LAK ΔSCF on r²SCAN geometries gives the nearest metal to an H on metal at interstitial H (charge -1) in In-Ga-Zn oxide (amorphous, 2:2:1 metal atomic ratio) (remark: not checked against measurements; a learned potential made the glass; some sites aren't minima in HSE06; some sites include a lasting rearrangement of the glass; most sites probably have a lower form) a 1σ of the In 3d CLS (N = 15 sites with In as that atom) of 0.26 eV. PBE0-D3(BJ)//ωB97X-D3(BJ) predicts that the product complex for the gas-phase ligand-exchange reaction ZrF4 + SiH2Cl2 → ZrClF3 + SiH2ClF (singlet) (remark: not checked against measurements) has a relative enthalpy ΔH at 298 K (isolated reactants taken as zero) of -48.1 kJ/mol. BEEF-vdW on rescaled rev-vdW-DF2 geometries predicts that Al/Ru-terminated RuAl(110) with one Ru atom 2.1 Å below the surface replaced by Si (remark: the same calculation in rev-vdW-DF2 missed its lab check on pure metals) has a substitution energy of Si for Ru relative to bulk Si and bulk Ru of 0.16 eV and a segregation energy relative to the equivalent site 4.2 Å below the surface (negative if this site is favored) of -0.64 eV. rev-vdW-DF2 gives Ru(Me-amd)(CO)2 adsorbed on Ru(10-11) (Me-amd: N,N'-dimethylacetamidinate) a d_Ru–C of the adsorbed species of 2.06 Å and a d_C–O of the adsorbed species of 1.19 Å. GGA-PBEsol predicts that Ba-alloyed SrZrO3 perovskite with 2 Ba on the Sr sublattice per 8 formula units (one quasi-random cell, stress-free, space group P21/m, pseudocubic axes a ≤ b ≤ c, single domain at 0 K and fixed strain) (remark: the same calculation in r2SCAN+rVV10 missed its lab check) has a ⟨εs⟩ of 41.4, a static dielectric tensor component εaa of 42.8, a static relative permittivity along the b axis of 44.0 and a static dielectric tensor component εcc of 37.3. HSE06 predicts that the Σ13 (510)[001] symmetric tilt grain boundary in diamond-cubic Ge (remark: from thin grains and few k-points, so it can be tenths of an eV off; may depend on the cell's size) has a calculated band-gap energy of 0.78 eV, a highest occupied level relative to the bulk valence band maximum of -0.26 eV and a lowest empty level referenced to the bulk CBM of -0.19 eV. HSE06 on r²SCAN geometries gives the twin-like I3 (T2) stacking fault on (0001) planes in hexagonal GaP (space group P6_3mc) (repeated every 51 Å) a calculated band gap of the perfect crystal of 2.179 eV. r²SCAN+rVV10//rev-vdW-DF2 gives the reaction Rh(CH2CHCH2)2* → Rh(CH2CHCH2)(CH2CHCH)* + H* on Rh(111) (remark: the same calculation in rev-vdW-DF2 missed its lab check; the slab's lower magnetic state isn't used) an energy barrier for the surface reaction from the adsorbed initial state of 0.27 eV. transition-state theory on HSE06-D3(BJ)//r²SCAN+rVV10 predicts that the reaction C6H11O* + H* → C6H12O at a full inhibitor layer of 3-hexyne (bound by hexyne + H* → C6H11*; 2.5 per nm²) on a-HfO2 (6.7 OH/nm²) (1.19 nm² cell) (remark: r2SCAN+rVV10 missed its lab check on layers' densities and losses; one patch of a glass that a learned potential made) has a log₁₀ of the net reaction rate per surface site (s⁻¹) at 150 °C, side reactions ignored of -2.2, a log₁₀ of the net reaction rate per surface site (s⁻¹) at 250 °C, side reactions ignored of 1.9, a log₁₀ of the net reaction rate per surface site (s⁻¹) at 350 °C, side reactions ignored of 4.6 and a log₁₀ of the net reaction rate per surface site (s⁻¹) at 450 °C, side reactions ignored of 6.6. LAK ΔSCF on r²SCAN geometries predicts that an In atom (with a share of the trapped electrons; neighbours O at 2.12, 2.14, 2.16 and 2.33 Å; nearest metal In at 2.90 Å; 3.68 Å from the defect) at an O vacancy holding one H (charge -1; as H on metal; the missing O was bonded to 3 In; nearest metals In at 2.0 Å, In at 2.2 Å, In at 2.3 Å, Ga at 3.2 Å and Zn at 3.6 Å) in low-density a-InGaZnO4 model with ρ = 4.75 g·cm⁻³ (remark: not checked against measurements; a learned potential made the glass; it may ionize in a larger cell; metals trap two of the electrons, and in HSE06 such forms are almost never as stable as charge +1; without the cell's charged background, about 0.2 eV higher per unit of positive charge) has an In 3d chemical shift in binding energy, referenced to the average of all In sites in the defect-free film of -0.76 eV. RPBE on r²SCAN+rVV10 geometries gives a polar Pca2_1 Hf0.5Zr0.5O2(001) slab between the (110) faces of two tungsten electrodes shorted together (8 cation planes thick, ordered alloy, bcc W strained to fit the film, abrupt single-domain model, polarization counted from cubic fluorite, with Y in place of all the outermost cations and 1/2 O removed for each outermost cation at its top interface, polarized toward the top interface) (remark: not checked against measurements) a top-interface CBO shift from the stoichiometric-interface value of -0.78 eV. r²SCAN predicts that an In atom (bonded to 5 O; 3.82 Å from the defect) (the higher in coupling of 2 such) at interstitial H (charge -1; as H on metal; nearest metals Zn at 1.7 Å, Zn at 1.7 Å, In at 2.7 Å, In at 3.2 Å and Zn at 3.4 Å) in In-Ga-Zn oxide (amorphous, 2:1:2 metal atomic ratio) (remark: such values missed their lab check, which had only other elements; a learned potential made the glass; usually not the lowest form at this charge) has a ¹¹⁵In quadrupolar coupling constant C_Q of 153 MHz and an asymmetry parameter η of the electric field gradient tensor of 0.30. B2GP-PLYP-D3(BJ)//ωB97X-D3(BJ) gives gaseous Si(nPr)Cl3 (name: trichloro(propyl)silane) (remark: not checked against measurements) a vertical IE of 10.91 eV, an adiabatic ionisation potential (AIP) of 10.04 eV and a VDE (anion) of 2.46 eV. harmonic transition-state theory on optB88-vdW//rev-vdW-DF2 gives the reaction MoCpCl2* → MoCl2* + (Cp)* on Mo(110) (remark: the same calculation in rev-vdW-DF2 missed its lab check on barriers; only an estimate, as no saddle converged) a log10 k_fwd (s⁻¹) at 200 °C of 3.6, a log10 k_fwd (s⁻¹) at 300 °C of 5.0, a log10 k_fwd (s⁻¹) at 400 °C of 6.1 and a log10 of the backward rate constant in site⁻¹ s⁻¹ at 300 °C and unit coverages of 1.2. HSE06 predicts that V_O defect in the interface region of a-Al2O3 on a-InGaZn4O7 (0.2 Å into the amorphous InGaZn4O7 from interface 2, at a site bonded to 1 Al + 1 In + 1 Zn) (remark: one site in one model; one charge is only metastable; the glass itself may hold the carrier; a lower structure may be missing; this method missed its lab check; includes rebonding) has a vertical CTL (+1 → +2) referenced to the VBM of a-InGaZn4O7 of 1.74 eV, a reorganization energy in the final charge state, q = +1 → +2 of 0.97 eV and a configuration-coordinate difference ΔQ between the +2 and +1 charge states of 4.6 amu^½ Å. scalar-relativistic MP2 predicts that an isolated neutral Na–Pt atom pair (lowest electronic state found, relative to the separate atoms) (remark: not checked against measurements) has an energy relative to the separated atoms at R = 0.5 Å of 1274.4 eV, an energy relative to the separated atoms at R = 0.6 Å of 703.8 eV and an energy relative to the separated atoms at R = 0.7 Å of 413.0 eV.